Within LAK on r²SCAN geometries, an O atom (bonded to 2 In, 1 Ga and 1 Zn; 3.12 Å from the defect) at interstitial H (charge -1; as H on metal; nearest metals In at 1.7 Å, Ga at 2.4 Å, In at 2.6 Å, In at 3.1 Å and In at 3.2 Å) in amorphous-phase InGaZnO$_4$ (remark: such values missed their lab check; a learned potential made the glass; usually not the lowest form at this charge; the sign means little, as η is near 1) is found to have a quadrupole coupling C_Q of ¹⁷O of -2.47 MHz. Within r2SCAN, an O atom (bonded to 3 Ga; 3.17 Å from the defect) at an O vacancy holding one H (charge -1; as H on metal; the missing O was bonded to 3 Ga; nearest metals Ga at 1.6 Å, In at 1.8 Å, Ga at 2.1 Å, Ga at 3.1 Å and Ga at 3.4 Å) in amorphous In-Ga-O with In:Ga = 1:5 (remark: such values missed their lab check; a learned potential made the glass; metals trap two of the electrons, and in HSE06 such forms are almost never as stable as charge +1) is found to have a quadrupole coupling C_Q of ¹⁷O of 6.15 MHz and a field-gradient asymmetry η of 0.04. An O atom (bonded to 2 In and 1 Ga at 1.79 to 2.12 Å) in amorphous In-Ga-Zn-O (In:Ga:Zn = 2:2:1) (quenched sample no. 4, free of defects) was studied in HSE06 on r²SCAN geometries (remark: such values missed their lab check; a learned potential made the glass), where its quadrupole coupling C_Q of ¹⁷O equals 5.93 MHz. Within HSE06 on r²SCAN geometries, an O atom (bonded to 2 In and 2 Ga at 1.90 to 2.37 Å) in amorphous In-Ga-Zn-O (In:Ga:Zn = 2:3:1) (quenched sample no. 2, free of defects) (remark: such values missed their lab check; a learned potential made the glass) is found to have a quadrupole coupling C_Q of ¹⁷O of -2.95 MHz. An O atom (bonded to 2 In and 1 Zn; to 2 In, 1 Ga and 1 Zn without the defect; 1.69 Å from the defect) at an O vacancy (charge +2; the missing O was bonded to 2 In and 2 Zn; nearest metals Zn at 1.9 Å, In at 2.2 Å, In at 2.3 Å, Zn at 2.5 Å and In at 3.6 Å) in amorphous In-Ga-Zn oxide (In:Ga:Zn = 3:1:2) was studied in r2SCAN (remark: such values missed their lab check; a learned potential made the glass), where its quadrupole coupling C_Q of ¹⁷O equals -1.84 MHz and its field-gradient asymmetry η equals 0.41. An O atom (bonded to 2 In and 2 Zn at 1.98 to 2.24 Å) in amorphous In-Ga-Zn oxide (In:Ga:Zn = 5:1:3) (defect-free, quenched sample 4) was studied in LAK on r²SCAN geometries (remark: such values missed their lab check; a learned potential made the glass; the sign means little, as η is near 1), where its quadrupole coupling C_Q of ¹⁷O equals -1.52 MHz. An O atom (bonded to 1 In and 2 Zn; 3.29 Å from the defect) at interstitial H (charge +1; as a hydroxyl; nearest metals Zn at 2.6 Å, In at 2.7 Å, Zn at 2.8 Å, In at 2.9 Å and In at 3.2 Å) in amorphous In-Zn-O with In:Zn = 5:1 was studied in r2SCAN (remark: such values missed their lab check; a learned potential made the glass), where its quadrupole coupling C_Q of ¹⁷O equals 5.32 MHz and its field-gradient asymmetry η equals 0.53. An O atom (bonded to 4 In; 3.58 Å from the defect) at an O vacancy (charge +2; the missing O was bonded to 1 In and 2 Ga; nearest metals In at 2.1 Å, Ga at 2.6 Å, Ga at 2.7 Å, Zn at 3.2 Å and In at 3.3 Å) in amorphous In-Ga-Zn-O (In:Ga:Zn = 2:1:1) was studied in LAK on r²SCAN geometries (remark: such values missed their lab check; a learned potential made the glass), where its quadrupole coupling C_Q of ¹⁷O equals -2.19 MHz.